Bi2CaS4 (space group Pnma, orthorhombic) by r²SCAN+rVV10 -> square root of the a-axis mean-square displacement of Ca at 298 K 0.114 Å, root mean square displacement (RMSD) of Ca along the crystallographic b axis at 298 K 0.097 Å, Ca c-axis RMS displacement at 298 K 0.133 Å, square root of the a-axis mean-square displacement of Bi at 298 K 0.115 Å, root mean square displacement (RMSD) of Bi along the crystallographic b axis at 298 K 0.100 Å, Bi c-axis RMS displacement at 298 K 0.122 Å
Ga2Mg5 (space group Ibam, orthorhombic) by r²SCAN -> SC gap 0.039 meV, superconducting London penetration depth 45 nm, SC coherence length (ξ) 3000 nm, phonon-enhanced Sommerfeld coefficient 7.7 mJ/(K² mol of formula units), DOS at EF summed over both spin channels 0.33 per eV per atom, plasma energy ħω_p 5.1 eV